We ran r2SCAN+rVV10 on Bi_6 on clean ZrN(100) (lowest flat-lying form) (remark: the flat form isn't level) and found that its r_min(Bi-Bi) within the cluster is 3.00 Å, its shortest distance to a surface N atom is 2.32 Å, its Bader net charge on the supported cluster (positive = electron-deficient) is -2.10 e, its net Hirshfeld spin moment of the cluster is 0.0 Bohr magnetons and its metal–support adhesion energy of the whole cluster, with the free cluster held in its adsorbed shape (positive if bound) is 10.64 eV. When interstitial P in NiSi (space group Pnma) (another low site, P takes a site of Si and pushes that atom out, P next to 5 Ni and 2 Si, one Si atom moved from its own site to a site of Ni, host Ni displaced off the lattice sites, 0.29 Å from the nearest ideal Si site) is calculated with DFT-r2SCAN (remark: not checked against measurements; the lowest interstitial has a host atom off its site, which may take a high barrier to reach), the energy above the r2SCAN most stable configuration, P neighboured by 5 Ni and 2 Si with one Si atom shifted from its own site to an Ni site and host Ni displaced, ZPE not included is 0.14 eV. We ran DFT-PBEsol on the band of the symmetric Ge-H stretch of GeH3 bonded to Ge (one mode per cell) at the reacting site after the step Ge2H6(g) → Ge2H5* + H* (at the two atoms of one dimer (bare Ge and bare Ge)) on Si(001)-2×1 with adsorbed H on all spectator sites (2.4 nm² cell) (remark: not checked against measurements; the product may have lower forms; rough, from few k-points) and found that its IR intensity per cell summed over both in-plane directions is 110 km/mol. We ran DFT-HSE06 on interstitial O near the interface of Al2O3 on cation-terminated In0.5Ga0.5As(001) (0.7 Å into the In0.5Ga0.5As from interface 2, the lower cation-terminated (001) face of In0.5Ga0.5As against Al2O3, bonded to 1 Al + 1 Ga + 1 In at charge 0, bonded to 1 Al + 1 Ga at charge -2) (remark: one site in one model; one charge is only metastable; the defect moves or rebonds away from this site; not converged with the cell's size; this method missed its lab check) and found that its ε(0/-2) − E_VBM, In0.5Ga0.5As is 0.75 eV, its energy from the 0/-2 defect transition level up to the In0.5Ga0.5As CBM is -0.23 eV, its defect level (0/-2) above E_V of a-Al2O3 is 2.72 eV and its E_C − E_t (0/-2, a-Al2O3) is 2.72 eV. We ran DFT-HSE06 on a Zr–Ge defect pair (Zr_Si–Ge_Si) in low quartz (silicon(IV) oxide) (charge -1, spin 1/2, about C1 symmetry, nucleus: Ge with 4 O at 1.80 to 1.95 Å, part of the defect and with the most spin) (remark: a lower, rearranged state exists; the isotropic part lacks core polarization) and found that its principal HFCC A(⁷³Ge), smallest in magnitude is -768 MHz, its principal HFCC A(⁷³Ge), intermediate in magnitude is -771 MHz and its principal ⁷³Ge HFCC of greatest magnitude is -820 MHz. We ran r2SCAN+rVV10//rev-vdW-DF2 on Al(C2H5)3Cl* dissociation to Al(C2H5)2Cl* + C2H5* on Ni2Al3(10-11)-Al (remark: the same calculation in rev-vdW-DF2 missed its lab check) and found that its barrier height from the adsorbed reactant to the transition state is 0.49 eV. We ran PBEsol ΔSCF on r2SCAN+rVV10 geometries on a C atom (bonded to N and 3 C; one of 2 alike) of intact adsorbed SiH2(NHtBu)2 on OH-terminated m-ZrO2(-111) (4.5 bridging OH nm⁻²) (coverage 0.75 per nm²) (remark: not checked against measurements; a bond of the surface opens) and found that its core-level C 1s binding-energy shift (relative to C bonded to N and 3 C in gaseous SiH2(NHtBu)2) is -0.78 eV. When heavily O-doped GaAlAs2 (P-4m2) with 1.56% substitution on the As sublattice (3.4×10²⁰ cm⁻³) (ordered alloy, periodic array of neutral dopants, at the undoped r2SCAN lattice, site symmetry mm2, no spin-orbit coupling) is calculated with LAK on r2SCAN geometries (remark: not checked against measurements; another form is close in energy, and other methods may prefer it), the net magnetisation per impurity atom is 1 Bohr magnetons, the spin magnetic moment at the O site is 0.06 Bohr magnetons and the magnetic moment on the ligands of O is 0.27 Bohr magnetons. We ran RPBE ΔSCF on r2SCAN+rVV10 geometries on a Cl atom (bonded to 4 Ta of the surface) of reacted TaCl5 (split into Cl3Ta (on Ta) and 2 × Cl (on Ta)) on adsorbate-free Ta(110) (coverage 0.81 per nm²) (remark: its lab check passed, but had no case like this; other products may be lower) and found that its BE(Cl 2p3/2) relative to the Fermi edge with single-line experimental calibration is 199.87 eV. We ran HSE06 on r2SCAN+rVV10 geometries on Sc- and V-codoped o-ZrO2 (Pca2₁), Sc at 6.25% and V at 6.25% of the cation sublattice (stress-free, one quasi-random Zr28Sc2V2O64 cell, uniform polarization reversal with the polar and spacer layers swapping roles) and found that its calculated energy gap (at the transition state) is 3.54 eV. We ran DFT-r2SCAN on oxygen vacancy (V_O) in amorphous indium tin oxide with In:Sn = 9:1 (mean over sites) (remark: a learned potential made the glass; not checked against measurements) and found that its lowest single-hop vacancy migration barrier, charge +2 is 0.59 eV. When the recoil ejection of SiF2 from the surface of initially bare β-Si3N4(10-10), then modified (added HF: 6.8 per nm²) (kick along the outward normal to the group SiF2 as a whole, which has 2 Si-N bonds to the surface and whose Si lies 2.26 Å below the highest atom, 1.32 nm² cell at 0 K) is calculated with PBEsol on r2SCAN geometries (remark: not checked against measurements), the ΔE for removal of neutral SiF2 to infinity (all atoms frozen) is 8.22 eV. We ran harmonic transition-state theory on r2SCAN+rVV10//rev-vdW-DF2 on Br* + SiH4* → HBr* + SiH3* on Si-terminated Mo5Si3(110) (remark: the same calculation in rev-vdW-DF2 missed its lab check on barriers) and found that its log10(k_f/s⁻¹) at 200 °C, per site at unit coverages is -6.8, its log10(k_f/s⁻¹) at 300 °C, per site at unit coverages is -3.2, its log10(k_f/s⁻¹) at 400 °C, per site at unit coverages is -0.7 and its log10 of the backward rate constant in site⁻¹ s⁻¹ at 300 °C and unit coverages is 7.9. We ran LAK on r2SCAN geometries on a Ga atom (bonded to 5 O; 3.71 Å from the defect) at interstitial H (charge -1; as a hydroxyl; nearest metals Ga at 2.3 Å, Ga at 2.8 Å, Ga at 2.8 Å, Ga at 2.8 Å and Ga at 3.2 Å) in a-InGaO (In:Ga = 1:5) (remark: such values missed their lab check; a learned potential made the glass; the structure isn't a minimum in HSE06; metals trap two of the electrons, and in HSE06 such forms are almost never as stable as charge +1; the sign means little, as η is near 1) and found that its C_Q(⁷¹Ga) is 10.6 MHz. When the reaction Cu* + Cl* + CF3COOH(g) → Cu(CF3COO)* + HCl(g) at a top Cu atom (originally bonded to 4 Cl) on CuCl2(001) (1.67 nm² cell) is calculated with RPBE//r2SCAN+rVV10 (remark: not checked against measurements; a lower magnetic state may exist; its electronic state is in doubt), the reaction energy of ligand uptake is 1.18 eV. We ran rev-vdW-DF2 on an ordered monolayer of the carboxylic acid C9H18O2 (R-COOH → RCOO* + ½ H2, R = octyl) on bare Ir(111) substrate (4.49 molecules per nm², 2 per cell) (remark: not checked against measurements) and found that its bare-surface work function Φ_0 is 5.79 eV. When Mg-alloyed rock-salt BaO containing 1 Mg in place of Ba per 16 formula units (stress-free, space group R3m) is calculated with r2SCAN+rVV10 (remark: not checked against measurements), the O weight at the valence band maximum (VBM) is 0.85, the Ba weight at the valence band maximum (VBM) is 0.14, the fraction of Ba character at the bottom of the conduction band is 0.87 and the fraction of O character at the bottom of the conduction band is 0.12. We ran LAK on r2SCAN geometries on an O atom (bonded to 1 In, 2 Ga and 1 Zn; 2.62 Å from the defect) at interstitial H (charge -1; as H on metal; nearest metals Ga at 1.6 Å, In at 2.6 Å, Ga at 2.7 Å, Zn at 2.7 Å and Ga at 2.8 Å) in amorphous In-Ga-Zn oxide (In:Ga:Zn = 2:1:1) (remark: such values missed their lab check; a learned potential made the glass; usually not the lowest form at this charge) and found that its NQCC C_Q for ¹⁷O is 1.88 MHz. When the reaction Si-O + CH3OH → Si-OCH3 + H-O of one molecule with one Si-O bond in amorphous phosphosilicate with a 1:8 phosphorus-to-silicon atom ratio (represented by Si32P4O74) (at one 1.63 Å bond picked for a low transition state, with the attacked Si bonded to 4 O, and the leaving O to 1 P and 1 Si at an angle of 155° to the bond, with the molecule beside it, before it reacts) is calculated with r2SCAN+rVV10 (remark: the glass is a bond-switching model), the net charge on the attacked Si by Bader partitioning is 3.27 e, the Bader effective charge of the departing O atom is -1.58 e, the QTAIM charge of the molecule's O atom is -1.27 e and the QTAIM charge of the transferred H atom is 0.66 e. We ran ωB97M-V/SMD//B3LYP-D4 on the first transition state in the aqueous cleavage of the Ge-O bond of GeH3-OH by water (3 further explicit waters, in pure water, associative path; at this point: Ge-O forms and 2 H transfers) and found that its Wiberg bond order between the central Ge and the leaving O is 0.53, its IAO atomic charge at the Ge centre is 0.80 e, its leaving O atom charge (IAO) is -0.73 e and its forming-bond Ge–O Wiberg index is 0.17. We ran rev-vdW-DF2 on the decomposition CH3C(C)CH* → CH3CC* + CH* on θ-CuAl2(101) with Al/Cu termination and found that its C–C distance at the transition state (breaking bond) is 2.13 Å, its absolute value of the transition-state imaginary frequency, frozen slab is 298 1/cm, its net Bader charge on the adsorbate in the activated complex is -3.70 e and its E_ZPE(TS) − E_ZPE(IS) is -0.09 eV. When the dissociation of adsorbed Si2Cl6 into adsorbed SiCl2SiCl3 and Cl on Co/Si-terminated CoSi(100) at a preadsorbed Si coverage of 13.7 nm⁻² (1.17 nm² cell) is calculated with optB88-vdW//rev-vdW-DF2 (remark: the same calculation in rev-vdW-DF2 missed its lab check on clean surfaces' barriers), the barrier height from the adsorbed reactant to the transition state is 0.43 eV and the transition-state energy referenced to the vapour-phase reactant is -0.36 eV. We ran PBEsol on r2SCAN geometries on the recoil ejection of Mo from the surface of clean Mo(100) + 10.1 F/nm² (kick along the outward normal to the Mo atom, which has 9 Mo-Mo and 2 Mo-F bonds to the surface and lies 1.43 Å below the highest atom, 0.79 nm² cell at 0 K) (remark: the same calculation in r2SCAN missed its lab check on differences between elements' cohesive energies) and found that its single-point removal energy of neutral Mo with no geometry optimization is 9.64 eV. When a vacancy of Al next to interstitial H in zinc-blende AlAs (space group F-43m) (charge 0, C3v symmetry, local vibrational mode: the highest of 2, mainly a stretch of As-H) is calculated with RPBE at r2SCAN's lattice (remark: the ground state's spin is unsure), the harmonic frequency calculated in the 64-atom host supercell with one k-point is 2092 1/cm. When GeTe (space group R3m) (polar rhombohedral structure, in tension along [10-11], other stresses relaxed) is calculated with DFT-r2SCAN, the smallest germanium–tellurium separation at maximum stress between atoms that were neighbours at zero strain is 2.77 Å and the length of the longest original Ge–Te bond at the stress maximum is 3.71 Å. We ran DFT-r2SCAN on wurtzite AlN with Si on 6.25% of the cation sites and compensating vacancies on 2.08% of the cation sites ((0001) film at +1% biaxial strain, one quasi-random Al44Si3N48 cell, uniform polarization reversal through the layered hexagonal structure) (remark: not checked against measurements) and found that its ΔE_sw (switching barrier) is 344.0 meV per formula unit, its energy difference between the reversed and initial states at fixed dopant positions is -0.3 meV per formula unit and its switched charge density along c divided by two (P_s) is 131.8 μC/cm². We ran RPBE//rev-vdW-DF2 on Si3H8 adsorbed on Si-terminated IrSi(011) (axes b < a < c) precovered with 2.5 CH2CHCH2 per nm² (1.57 nm² cell) (remark: the same calculation in rev-vdW-DF2 missed its lab check on clean surfaces; it may split as it lands; an adsorbed state may be short-lived; it binds differently on the clean surface) and found that its ΔΔE_ads vs. clean surface (positive = weaker binding) is -0.08 eV. When rutile GeO2 (P42/mnm) doped with W on 4.17% of the Ge sites (1.5×10²¹ cm⁻³) (periodic array of neutral dopants, at the undoped r2SCAN lattice, site symmetry mmm, no spin-orbit coupling) is calculated with TASK on r2SCAN geometries (remark: not checked against measurements; another form is close in energy, and other methods may prefer it; one dopant per cell can't show mixed charge states), the free-carrier-to-dopant ratio n_free/N_dop (carriers in host bands) is 0.00. When Ag on Zn's site next to N on O's site in wurtzite ZnO (space group P63mc) (charge +3, spin 1/2, about Cs symmetry, nucleus: N with 1 O at 1.23 Å and 1 Ag at 2.04 Å, part of the defect and with the most spin) is calculated with DFT-HSE06, the ¹⁴N principal hyperfine coupling constant (smallest in magnitude) is -4.55 MHz, the ¹⁴N HFC principal value A_ii (second largest in magnitude) is -30.9 MHz, the ¹⁴N HFC tensor principal value of greatest magnitude is 90.3 MHz and the part of the ¹⁴N hyperfine constant a_iso due to core-electron spin polarization is -46.9 MHz. When the gas-phase dissociation Ge(NH2)(dmamp)⁺ → Ge(dmamp) + NH2⁺ (dmamp: 1-dimethylamino-2-methyl-2-propoxo) is calculated with ωB97M-V//ωB97X-D3(BJ) (remark: not checked against measurements), the E_diss at 0 K is 7.54 eV. We ran PBE0-D3(BJ)//ωB97X-D3(BJ) on gaseous SeMe(NEt2) (name: (diethylamido)(methyl)selenium) (remark: not checked against measurements; the ion is at best metastable) and found that its AIE is 6.99 eV. We ran HSE06 ΔSCF on r2SCAN+rVV10 geometries on an Al atom (in C4H10AlO; bonded to O and C, and to 2 O of the surface) of the adsorbed product of the step O-AlEt2* + H2O2 → O-AlEt(OEt)* + H2O (earlier: AlEt3 monomer binds at O-H and loses Et as C2H6) on hydroxylated α-Al2O3(0001) surface with 15.3 bridging OH groups per nm² (coverage 0.73 per nm²) (remark: its lab check passed, but had no case like this; its calibration, in a metal, may not carry over; the product may have lower forms) and found that its binding energy E_b of the aluminum 2p3/2 level with respect to the vacuum level of the surface without adsorbates (calibrated to one measured line) is 77.33 eV.